compound, space group, case, theory, remark, result
Pd4Ag, R-3m, -1% uniaxial strain along [11-20], r²SCAN, "doubtful: the average over energy may be far from the value at the Fermi level itself, and can even change the other way", density of states within about 0.2 eV of the Fermi level 1.526 states/eV per atom
Al2 Ga2 Sc1, I4/mmm, on the lattice of YbGa2Al2, r²SCAN, -, density of states within about 0.2 eV of the Fermi level 0.531 states/eV per atom; elastic constant C11 63.24 GPa; elastic constant C12 65.96 GPa; elastic constant C13 44.45 GPa; elastic constant C33 132.6 GPa; elastic constant C44 -5.70 GPa
Hf3 S3 Se2 Te1, P3m1, -, MS1, -, density of states within about 0.2 eV of the Fermi level 0.180 states/eV per atom
Ag1 Ni2 S4 V1, P4̄2m, -1% biaxial strain in the (001) plane, PBEsol, "doubtful: the average over energy may be far from the value at the Fermi level itself, and can even change the other way", density of states within about 0.2 eV of the Fermi level 0.813 states/eV per atom
Ba2YZrO6, C2/m, -, OFR2, -, density of states within about 0.2 eV of the Fermi level 1.033 states/eV per atom
As1 Cd1 Cu1, I4₁md, -, PBEsol, -, density of states within about 0.2 eV of the Fermi level 0.354 states/eV per atom
Ag1 Se1, I4/m, -2.4% uniaxial strain along [001], LDA, -, density of states within about 0.2 eV of the Fermi level 0.335 states/eV per atom
Cr6 Ga1 Pd1, Pm3̄, -, PBEsol, -, density of states within about 0.2 eV of the Fermi level 0.834 states/eV per atom
As2 Mo1, C2/m, -, SCAN+rVV10, -, density of states within about 0.2 eV of the Fermi level 0.318 states/eV per atom
Nb1 Rh1 V4, F4̄3m, -1.5% uniaxial strain along [001], HSE06, -, "density of states within about 0.2 eV of the Fermi level 0.799 states/eV per atom; energy relative to the unstrained cell 1.713 meV/atom; uniaxial stress, positive in tension -2.567 GPa"
C1 N1 Ta2, I4₁/amd, -, revTPSS, -, density of states within about 0.2 eV of the Fermi level 0.425 states/eV per atom
AuCu3-type YPd₃, -, -, LDA+SOC, -, density of states within about 0.2 eV of the Fermi level 0.552 states/eV per atom; mean Fermi velocity 4.128 10⁵ m/s
Co2 Ni1 Ru1, Cm, +3% biaxial strain in the (010) plane, r²SCAN, -, density of states within about 0.2 eV of the Fermi level 1.029 states/eV per atom; mean Fermi velocity 2.815 10⁵ m/s; spin polarisation near the Fermi level -51.23 %; largest spin moment on one atom 1.987 μB
Mo1 Ni1 V2, P4/mmm, at 3 GPa, LDA, -, density of states within about 0.2 eV of the Fermi level 1.270 states/eV per atom
Al3 Cu4, I4/mmm, -0.5% uniaxial strain along [001], AM05, -, density of states within about 0.2 eV of the Fermi level 0.193 states/eV per atom
Hf2 Nb1 S3 Te3, P3m1, -2% biaxial strain in the (0001) plane, EV93, -, density of states within about 0.2 eV of the Fermi level 0.497 states/eV per atom